Calculations on BaMgMo$_{3}$O$_{8}$ in P6$_{3}$mc with r2SCAN meta-GGA yield a density of 4.97 g/cm³, an energy above competing phases of 109 meV/atom and a cohesive energy of 5.72 eV/atom.
With r²SCAN+rVV10, we obtain for KAu in P63/mmc a density of 6.01 g/cm³, an energy above competing phases of 12 meV/atom, a cohesive energy of 2.63 eV/atom and a states at Fermi level of 0.39 per eV per atom.
With r2SCAN meta-GGA, we obtain for LaBN$_{2}$ in P2$_{1}$ a density of 5.61 g/cm³, an energy above competing phases of 44 meV/atom and a cohesive energy of 6.45 eV/atom.
Calculations on Hg$_{2}$GaTe$_{3}$I in Cm with r²SCAN+rVV10 yield a density of 6.63 g/cm³, an energy above competing phases of 37 meV/atom and a cohesive energy of 2.21 eV/atom.
Calculations on ordered HfTe$_{0.5}$Se$_{1.5}$ in Pm with r2SCAN meta-GGA yield a density of 7.05 g/cm³ and an energy above competing phases of 7 meV/atom.
With r2SCAN meta-GGA, we obtain for ordered AgIn$_{0.5}$Ga$_{0.5}$TeSe in P1 a density of 5.76 g/cm³, an energy above competing phases of 20 meV/atom and a cohesive energy of 3.01 eV/atom.
With r2SCAN meta-GGA, we obtain for Fe$_{4}$AlSi$_{3}$ in P4/mmm a density of 6.66 g/cm³, an energy above competing phases of 16 meV/atom, a cohesive energy of 4.81 eV/atom and a states at Fermi level of 0.28 per eV per atom.
Calculations on VClF$_{2}$ in C2/m with r²SCAN+U+rVV10 yield a density of 3.10 g/cm³ and an energy above competing phases of 36 meV/atom.
With r2SCAN meta-GGA, we obtain for KNbS$_{2}$ in P2$_{1}$/m a density of 3.94 g/cm³, an energy above competing phases of 56 meV/atom, a cohesive energy of 4.64 eV/atom and a states at Fermi level of 0.19 per eV per atom.
With r2SCAN meta-GGA, we obtain for Li$_{2}$Cu$_{3}$Al in P6$_{3}$/mmc a density of 4.61 g/cm³, an energy above competing phases of 32 meV/atom, a cohesive energy of 3.19 eV/atom and a states at Fermi level of 0.33 per eV per atom.
With r2SCAN meta-GGA, we obtain for TaVW$_{5}$Re in R3m a density of 17.77 g/cm³, a cohesive energy of 7.62 eV/atom and a states at Fermi level of 0.316 per eV per atom.
With r2SCAN meta-GGA, we obtain for RaSrGe in Pnma a density of 5.58 g/cm³, an energy above competing phases of -22 meV/atom and a cohesive energy of 2.96 eV/atom.